r2SCAN+rVV10 run on Li3SrNiBi5 (space group P4/nmm) finished: net magnetic moment = 0.0 μB per atom